Calculated properties

DFT-HSE06 gives ordered AlAs₀.₅P₀.₅ (space group R3m) a calculated band-gap energy of 2.03 eV.